## underdense amorphous InGaZnO₄ of density 5.24 g/cm³, In atom (bonded to 5 O; 3.97 Å from the defect) at an O vacancy (charge 0; the missing O was bonded to 2 In and 2 Zn; nearest metals In at 1.5 Å, Zn at 2.3 Å, In at 2.3 Å, Zn at 3.3 Å and Ga at 3.4 Å)
r2SCAN meta-GGA results
remark: not checked against measurements; a learned potential made the glass; with the core hole its sign may differ
initial-state contribution to the In 1s binding energy shift from the average over In atoms in the defect-free film: 0.00 eV
initial-state ΔBE(In 1s) vs. the same atom without the defect: -0.35 eV